Computed values

We ran SOGGA on Ba2Se3 (I41md, tetragonal) and found that its lowest zone-center optical phonon frequency (negative if imaginary) is 32.87 cm^-1. When Fr2K2OBr2 (I4/mmm, tetragonal) is calculated with DFT (PBEsol), the lowest zone-center optical phonon frequency (negative if imaginary) is 27.73 cm^-1. When TlGaAl3As5 (Imm2) is calculated with SevenNet-0 (machine-learned potential), the lowest zone-center optical phonon frequency (negative if imaginary) is 41.22 cm^-1. When WC-type NbN (P-6m2, hexagonal) ([11-20]–[0001] shear strain: +1.2%) is calculated with DFT (r2SCAN), the lowest zone-center optical phonon frequency (negative if imaginary) is 511.2 cm^-1. We ran DFT (r2SCAN) on LaAgCdP2 (P3m1) and found that its lowest zone-center optical phonon frequency (negative if imaginary) is 69.38 cm^-1, its mean κ_lat (T = 300 K) is 2.816 W/(m K), its phonon thermal conductivity κ_ph in the plane normal to c at 300 K is 3.286 W/(m K), its c-axis lattice thermal conductivity at 300 K is 1.874 W/(m K) and its direction-averaged lattice contribution to the thermal conductivity at 300 K with every element isotopically pure is 2.834 W/(m K). We ran DFT (r2SCAN) on In5PAs3Sb (Imm2) and found that its lowest zone-center optical phonon frequency (negative if imaginary) is 38.17 cm^-1, its mean κ_lat (T = 300 K) is 12.95 W/(m K) and its direction-averaged lattice contribution to the thermal conductivity at 300 K with every element isotopically pure is 12.98 W/(m K). When RuB2 (Pmmn, orthorhombic) (biaxially strained by +1% in the (100) plane, cell otherwise fixed) is calculated with hybrid DFT (HSE06), the lowest zone-center optical phonon frequency (negative if imaginary) is 149.2 cm^-1. We ran rVV10 on SnGe5P6 (Cm) (at 3 GPa) and found that its lowest zone-center optical phonon frequency (negative if imaginary) is 60.61 cm^-1. When Mo3Ru2Cu (P4/mmm, tetragonal) is calculated with PET-MAD-S 1.6 (machine-learned potential), the lowest zone-center optical phonon frequency (negative if imaginary) is 86.96 cm^-1. We ran MACE-MPA-0 (machine-learned potential) on orthorhombic LaLuO3 and found that its lowest zone-center optical phonon frequency (negative if imaginary) is 72.03 cm^-1. When HfIr3 (Pm-3m, cubic) is calculated with HISS, the lowest zone-center optical phonon frequency (negative if imaginary) is 149.0 cm^-1. When ScLa2Y (P4/mmm, tetragonal) is calculated with PET-OMAD-S (machine-learned potential) (remark: doubtful: it relaxed to a cell whose proportions differ from the given one's by over 8%), the lowest zone-center optical phonon frequency (negative if imaginary) is -78.71 cm^-1. We ran PET-OMat-S (machine-learned potential) on CsMgSbBr6 (P312, trigonal) and found that its lowest zone-center optical phonon frequency (negative if imaginary) is 29.61 cm^-1. We ran MACE-MPA-0 (machine-learned potential) on Mg6NiPtPd4 (I4/mmm, tetragonal) (-1.6% [001] uniaxial strain) (remark: doubtful: it relaxed to a cell whose proportions differ from the given one's by over 8%) and found that its lowest zone-center optical phonon frequency (negative if imaginary) is 70.44 cm^-1. When MoSi2 (Cmcm, orthorhombic) is calculated with hybrid DFT (HSE06), the lowest zone-center optical phonon frequency (negative if imaginary) is 156.0 cm^-1. We ran rev-vdW-DF2 on TlZnInI2Br4 (C2, monoclinic) and found that its lowest zone-center optical phonon frequency (negative if imaginary) is 26.11 cm^-1. When CoPd3 (P4/mmm, tetragonal) (-1% (001) biaxial strain) is calculated with SOGGA, the lowest zone-center optical phonon frequency (negative if imaginary) is 116.4 cm^-1. When MnCo2Pd (P4mm) is calculated with DFT (PBEsol), the lowest zone-center optical phonon frequency (negative if imaginary) is 121.9 cm^-1. We ran GFN1-xTB (tight binding) on A15 W (+1.2% (110) biaxial strain) and found that its lowest zone-center optical phonon frequency (negative if imaginary) is 33.52 cm^-1. We ran SG4 on LaCu2In3 (P6/mmm, hexagonal) and found that its lowest zone-center optical phonon frequency (negative if imaginary) is 31.44 cm^-1. We ran r2SCAN+D3(BJ) on BiRhCl6 (C2, monoclinic) (fixed BiRhBr6 cell) and found that its lowest zone-center optical phonon frequency (negative if imaginary) is -29.17 cm^-1. When Cu2InO4 (I41/a, tetragonal) is calculated with SevenNet-0 (machine-learned potential), the lowest zone-center optical phonon frequency (negative if imaginary) is 106.4 cm^-1. When Mg2NbRh4In (P4/mmm, tetragonal) is calculated with DFT (PBEsol), the lowest zone-center optical phonon frequency (negative if imaginary) is 126.1 cm^-1, the 300 K lattice-scattering resistivity in the basal plane is 16.04 μΩ-cm, the phonon-limited resistivity along the c axis at 300 K is 9.864 μΩ-cm, the electron-phonon coupling parameter is 0.125 and the 300 K electron mean free path is 22.16 nm. When Ba4SnP (P4/mmm, tetragonal) is calculated with DFT (PBEsol), the lowest zone-center optical phonon frequency (negative if imaginary) is 35.84 cm^-1. When LaPtIn3 (I4mm, tetragonal) (biaxially strained by +2% in the (001) plane, cell otherwise fixed) is calculated with PET-OMAD-S (machine-learned potential) (remark: doubtful: it relaxed to a cell whose proportions differ from the given one's by over 8%), the lowest zone-center optical phonon frequency (negative if imaginary) is 24.08 cm^-1. When MoRu2Zn (Fm-3m, cubic) (pressure: 10 GPa) is calculated with PET-MAD-S 1.6 (machine-learned potential), the lowest zone-center optical phonon frequency (negative if imaginary) is 179.5 cm^-1. We ran hybrid DFT (HSE06) on Sr2CoZnO2Se2 (P3m1, trigonal) (remark: not the ground state) and found that its lowest zone-center optical phonon frequency (negative if imaginary) is 53.82 cm^-1. When BaH4O2BrCl (Cm, monoclinic) is calculated with MACE-MPA-0 (machine-learned potential), the lowest zone-center optical phonon frequency (negative if imaginary) is 44.33 cm^-1. We ran PET-OMat-S (machine-learned potential) on Ti2GaN (R-3m, rhombohedral) and found that its lowest zone-center optical phonon frequency (negative if imaginary) is 129.9 cm^-1. We ran SevenNet-l3i5 (machine-learned potential) on L12 CrNi3 (Pm-3m, cubic) (+1% [001] uniaxial strain) and found that its lowest zone-center optical phonon frequency (negative if imaginary) is 162.4 cm^-1. When InAlP2 (P3m1, trigonal) (pressure: 1 GPa) is calculated with GFN1-xTB (tight binding), the lowest zone-center optical phonon frequency (negative if imaginary) is 51.04 cm^-1. When NaPS2 (C2/c, monoclinic) (fixed NaAsS2 cell) is calculated with N12, the lowest zone-center optical phonon frequency (negative if imaginary) is -183.3 cm^-1.